Calculated properties

When the recoil ejection of Mo from the surface of (100) surface of molybdenum, initially bare, with 2.5 sulfur atoms added per square nanometer (outward normal recoil of Mo (9 Mo-Mo, 1 Mo-S surface bonds, depth 0.98 Å below the top atom), cell area 0.79 nm², 0 K) is calculated with PBEsol on r2SCAN geometries (remark: the same calculation in r2SCAN missed its lab check on differences between elements' cohesive energies), the ΔE for removal of neutral Mo to infinity (all atoms frozen) is 8.27 eV.
When the recoil ejection of Ru from the surface of Ru(0001), with a quarter layer of O in hcp hollows (2×2) (kick along the outward normal to the Ru atom, which has 10 Ru-Ru and 1 Ru-O bonds to the surface and lies 1.14 Å below the highest atom, 1.01 nm² cell at 0 K) is calculated with RPBE on r2SCAN geometries (remark: the same calculation in r2SCAN missed its lab check on differences between elements' cohesive energies), the ΔE for removal of neutral Ru to infinity (all atoms frozen) is 7.79 eV.
We ran PBEsol on r2SCAN geometries on the recoil ejection of AlO from the surface of initially bare Al(110), then modified (added O: 1.1 per nm²) (kick along the outward normal to the group AlO as a whole with ligands that it shared with its neighbours, which has 6 Al-Al and 2 O-Al bonds to the surface and whose Al lies 0.43 Å below the highest atom, 0.90 nm² cell at 0 K) (remark: the same calculation in r2SCAN missed its lab check on differences between elements' cohesive energies) and found that its energy required to fully detach neutral AlO without re-optimisation of either fragment is 5.93 eV.
We ran r2SCAN+rVV10 on r2SCAN geometries on the recoil ejection of As from the surface of bare GaAs(110) (kick 50° from the outward normal at a random open azimuth to the As atom, which has 3 As-Ga bonds to the surface and is outermost, 1.35 nm² cell at 0 K) (remark: not checked against measurements) and found that its ΔE for removal of neutral As to infinity (all atoms frozen) is 5.92 eV.
When the recoil ejection of Cl from the surface of OH-terminated a-Al2O3, reconstructed, then dosed with HCl at 3.6 nm⁻² (kick along the outward normal to the Cl atom, which has no covalent bonds to the surface and is outermost, 1.11 nm² cell at 0 K) is calculated with r2SCAN (remark: not checked against measurements; it's an ion on the surface but leaves neutral, so this includes moving an electron; a learned potential made the glass), the ΔE for removal of neutral Cl to infinity (all atoms frozen) is 5.49 eV.
We ran RPBE on r2SCAN geometries on the recoil ejection of Cl from the surface of GaN(0001), with three Cl for every four top Ga atoms (kick along the outward normal to the Cl atom, which has 1 Cl-Ga bond to the surface and is outermost, 1.05 nm² cell at 0 K) (remark: not checked against measurements) and found that its ΔE for removal of neutral Cl to infinity (all atoms frozen) is 3.72 eV.
We ran r2SCAN+rVV10 on r2SCAN geometries on the recoil ejection of Si from the surface of clean β-Si3N4 (0001) surface after reconstruction (Si recoil perpendicular to and away from the surface, site 0.66 Å below the outermost atom, 3 Si–N surface bonds, cell area 1.50 nm², 0 K) (remark: not checked against measurements) and found that its ΔE for removal of neutral Si to infinity (all atoms frozen) is 13.30 eV.
We ran PBEsol on r2SCAN geometries on the recoil ejection of H from the surface of diamond(100)-(2×1), with one H on each dimer atom (outermost H atom with 1 H-C bond to the surface, recoil along the outward surface normal, 1.01 nm² cell, 0 K) (remark: the same calculation in r2SCAN missed its lab check on differences between elements' cohesive energies) and found that its ΔE for removal of neutral H to infinity (all atoms frozen) is 4.82 eV.
We ran HSE06 on r2SCAN geometries on the recoil ejection of Cl from the surface of rearranged form of bare β-Ga2O3(010), then modified (O replaced by 2 Cl: 2.9 per nm²) (outermost Cl atom with 1 Cl-Ga bond to the surface, recoil along the outward surface normal, 1.37 nm² cell, 0 K) (remark: not checked against measurements) and found that its ΔE for removal of neutral Cl to infinity (all atoms frozen) is 4.05 eV.
We ran RPBE on r2SCAN geometries on the recoil ejection of Hf from the surface of reconstructed bare monoclinic HfO2(001) with O then replaced by 2 Cl at 2.8 per nm² (0 K, 1.06 nm² cell, Hf kicked outward along the normal, 4 Hf-O and 2 Hf-Cl bonds to the surface, 3.39 Å below the topmost atom) (remark: not checked against measurements) and found that its ΔE for removal of neutral Hf to infinity (all atoms frozen) is 21.45 eV.
We ran RPBE on r2SCAN geometries on the recoil ejection of SiF from the surface of Si0.5Ge0.5(100)-2×1:H (one per dimer atom) after H→F exchange at 1.6 per nm² (outward normal recoil direction for the entire SiF unit, held by 1 Si-Si and 2 Si-Ge bonds to the surface, Si 1.55 Å below the uppermost atom, 1.22 nm² slab at 0 K) (remark: not checked against measurements) and found that its energy required to fully detach neutral SiF without re-optimisation of either fragment is 5.20 eV.
When the recoil ejection of H from the surface of H-terminated Ge(100)-(2×1) (one H per dimer atom) (outermost H atom with 1 H-Ge bond to the surface, recoil along the outward surface normal, 1.28 nm² cell, 0 K) is calculated with HSE06 on r2SCAN geometries (remark: the same calculation in r2SCAN missed its lab check on differences between elements' cohesive energies), the ΔE for removal of neutral H to infinity (all atoms frozen) is 3.14 eV.
When the recoil ejection of Sb from the surface of bare GaSb(110) (kick along the outward normal to the Sb atom, which has 3 Sb-Ga bonds to the surface and is outermost, 1.58 nm² cell at 0 K) is calculated with r2SCAN+rVV10 on r2SCAN geometries (remark: not checked against measurements), the ΔE for removal of neutral Sb to infinity (all atoms frozen) is 5.35 eV.
When the recoil ejection of N from the surface of initially bare Cu(111), then modified (added N: 6.1 per nm²) (kick along the outward normal to the N atom, which has 4 N-Cu bonds to the surface and lies 0.16 Å below the highest atom, 0.66 nm² cell at 0 K) is calculated with r2SCAN+rVV10 on r2SCAN geometries (remark: the same calculation in r2SCAN missed its lab check on differences between elements' cohesive energies), the ΔE for removal of neutral N to infinity (all atoms frozen) is 5.47 eV.
When the recoil ejection of F from the surface of MgO(100), initially bare, with O swapped for 2 F at 2.8 nm⁻² (F recoil perpendicular to and away from the surface, site 2.01 Å below the outermost atom, 4 F–Mg surface bonds, cell area 1.41 nm², 0 K) is calculated with r2SCAN (remark: not checked against measurements), the ΔE for removal of neutral F to infinity (all atoms frozen) is 7.74 eV.
When the recoil ejection of Pt from the surface of pristine Pt(111) (outward normal recoil of the highest atom, an Pt with 9 Pt-Pt surface bonds, cell area 0.80 nm², 0 K) is calculated with PBEsol on r2SCAN geometries (remark: the same calculation in r2SCAN missed its lab check on differences between elements' cohesive energies), the ΔE for removal of neutral Pt to infinity (all atoms frozen) is 7.94 eV.
When the recoil ejection of Cl from the surface of chlorinated rutile TiO2(110), with 2.6 terminal Cl and 2.6 bridging Cl per nm² (outermost Cl atom with 1 Cl-Ti bond to the surface, recoil along the outward surface normal, 1.15 nm² cell, 0 K) is calculated with RPBE on r2SCAN geometries (remark: not checked against measurements), the ΔE for removal of neutral Cl to infinity (all atoms frozen) is 3.75 eV.
When the recoil ejection of SiBr from the surface of hydrogen-terminated silicon (100)-(2×1) with singly capped dimer atoms and 3.4 × 10¹⁴ cm⁻² of bromine in place of hydrogen (SiBr with 3 Si-Si bonds to the surface given a translational kick straight out along the normal, its Si starting 2.07 Å under the highest atom, in a 1.18 nm² cell at 0 K) is calculated with r2SCAN (remark: this method missed its lab check on differences between elements' cohesive energies), the energy required to fully detach neutral SiBr without re-optimisation of either fragment is 6.40 eV.